First-principles data

Within r2SCAN meta-GGA, an In atom (with a share of the trapped electrons; neighbours O at 2.12, 2.19, 2.24 and 2.30 Å; nearest metal Zn at 2.99 Å; 5.56 Å from the defect) at interstitial H (charge -1; as a hydroxyl; nearest metals In at 2.4 Å, Ga at 2.5 Å, In at 2.5 Å, In at 2.6 Å and Zn at 2.7 Å) in In-Ga-Zn oxide (amorphous, 4:1:1 metal atomic ratio) (remark: a learned potential made the glass; it may ionize in a larger cell; metals trap two of the electrons, and in HSE06 such forms are almost never as stable as charge +1; includes a lasting rearrangement of the glass) is found to have a number of s electrons gained within the atom's sphere on introducing the defect of 0.14.
Within r2SCAN meta-GGA, an In atom (with a share of the trapped electrons; neighbours O at 2.17, 2.17, 2.18 and 2.34 Å; nearest metal In at 2.80 Å; 4.26 Å from the defect) at an O vacancy holding one H (charge -1; as H on metal; the missing O was bonded to 3 In and 1 Ga; nearest metals Ga at 2.0 Å, In at 2.3 Å, In at 2.3 Å, In at 2.4 Å and Ga at 2.8 Å) in In-Ga-Zn oxide (amorphous, 2:3:1 metal atomic ratio) (remark: a learned potential made the glass; it may ionize in a larger cell; metals trap two of the electrons, and in HSE06 such forms are almost never as stable as charge +1; includes a lasting rearrangement of the glass) is found to have a number of s electrons gained within the atom's sphere on introducing the defect of 0.12.
An In atom (with a share of the trapped electrons; neighbours O at 2.21, 2.25, 2.31, 2.35 and 2.40 Å; nearest metal In at 2.84 Å; 5.91 Å from the defect) at interstitial H (charge -1; as a hydroxyl; nearest metals In at 2.5 Å, In at 2.6 Å, In at 2.7 Å, Ga at 2.8 Å and Ga at 3.1 Å) in amorphous In-Ga oxide (In:Ga = 2:1) was studied in r2SCAN meta-GGA (remark: a learned potential made the glass; metals trap two of the electrons, and in HSE06 such forms are almost never as stable as charge +1; includes a lasting rearrangement of the glass), where its number of s electrons gained within the atom's sphere on introducing the defect equals 0.11.
Within r2SCAN meta-GGA, an In atom (with a share of the trapped electrons; neighbours O at 2.18, 2.20, 2.30 and 2.38 Å; nearest metal Ga at 2.70 Å; 1.98 Å from the defect) at an O vacancy (charge 0; the missing O was bonded to 1 In and 3 Ga; nearest metals Ga at 1.4 Å, In at 2.0 Å, Ga at 2.3 Å, Ga at 2.6 Å and Ga at 3.5 Å) in In-Ga-Zn oxide (amorphous, 1:2:1 metal atomic ratio) (remark: a learned potential made the glass) is found to have a number of s electrons gained within the atom's sphere on introducing the defect of 0.14.
A Ga atom (with a share of the trapped electrons; neighbours O at 1.81, 1.85 and 2.02 Å; nearest metal Ga at 2.40 Å; 1.7 Å from the defect) at an O vacancy with one H 2.3 Å away (charge -1; as H on metal; the missing O was bonded to 3 Ga; the metals nearest to the vacant site are Ga at 1.0 Å, Ga at 1.7 Å, Ga at 3.0 Å, Ga at 3.5 Å and Ga at 3.6 Å) in amorphous-phase Ga2O3 was studied in r2SCAN meta-GGA (remark: a learned potential made the glass; metals trap two of the electrons; includes a lasting rearrangement of the glass), where its number of s electrons gained within the atom's sphere on introducing the defect equals 0.10.
An In atom (with a share of the trapped electrons; neighbours O at 2.09, 2.19, 2.21 and 2.57 Å; nearest metal In at 2.74 Å; 1.56 Å from the defect) at an O vacancy with one H 3.9 Å away (charge -1; as H on metal; the missing O was bonded to 2 In and 1 Ga; the metals nearest to the vacant site are In at 1.6 Å, In at 2.0 Å, In at 2.9 Å, In at 3.5 Å and Ga at 3.5 Å) in reduced-density amorphous InGaZnO4 (ρ = 5.24 g cm⁻³) was studied in r2SCAN meta-GGA (remark: a learned potential made the glass; metals trap two of the electrons, and in HSE06 such forms are almost never as stable as charge +1), where its number of s electrons gained within the atom's sphere on introducing the defect equals 0.12.
Within r2SCAN meta-GGA, a Ga atom (with a share of the trapped electrons; neighbours O at 1.90, 1.90 and 1.91 Å; nearest metal In at 2.65 Å; 1.7 Å from the defect) at an O vacancy holding one H (charge -1; as H on metal; the missing O was bonded to 1 In and 2 Ga; nearest metals Ga at 1.7 Å, In at 1.8 Å, Ga at 2.2 Å, Ga at 3.2 Å and Ga at 3.3 Å) in non-crystalline In-Ga oxide of metal composition In:Ga = 1:5 (remark: a learned potential made the glass; metals trap two of the electrons, and in HSE06 such forms are almost never as stable as charge +1) is found to have a number of s electrons gained within the atom's sphere on introducing the defect of 0.09.
A Ga atom (with a share of the trapped electrons; neighbours O at 1.83, 1.94 and 1.98 Å; nearest metal In at 2.72 Å; 3.02 Å from the defect) at an O vacancy (charge 0; the missing O was bonded to 2 In, 1 Ga and 1 Zn; nearest metals In at 2.3 Å, In at 2.4 Å, Zn at 2.5 Å, Ga at 3.0 Å and Zn at 3.2 Å) in amorphous In-Ga-Zn oxide (In:Ga:Zn = 2:1:3) was studied in r2SCAN meta-GGA (remark: a learned potential made the glass), where its number of s electrons gained within the atom's sphere on introducing the defect equals 0.11.